Simulation summary

We ran hybrid DFT (HSE06) on monoclinic MnNa$_{2}$S$_{4}$Sn [C2, No. 5] and found that its calculated bandgap energy is 2.47 eV. When NaSn0.5Mn0.5S2 (alloy, trigonal, R-3m) is measured, the band gap is 0.7 eV.

When Ag2SbSeS2 [Cmc21] is calculated with hybrid DFT (HSE06), the calculated bandgap energy is 0.00 eV.

When triclinic C$_{12}$H$_{11}$ClN$_{4}$O$_{4}$ [P$\bar{1}$, No. 2] is calculated with r2SCAN+rVV10, the calculated bandgap energy is 1.95 eV.

When monoclinic C$_{14}$H$_{12}$Ag$_{2}$N$_{2}$O$_{4}$ [C2/c, No. 15] is calculated with hybrid DFT (HSE06), the calculated bandgap energy is 3.25 eV.